r²SCAN on r²SCAN+rVV10 geometries gives a vacuum-separated ZrO₂ (111) slab containing 6 cation planes and constructed from the non-centrosymmetric orthorhombic structure (space group Pca2_1) (polar axis c, with 1 × (OH⁻ added on the positive face and H⁺ added on the negative face), doped with 1 Si for Zr per 46 Å² cell, dopants in the outermost cation layer at the polarization's positive face) (remark: the same calculation in r2SCAN+rVV10 missed its lab check) a segregation energy from the film's middle (negative if favorable) of -1.350 eV per Si.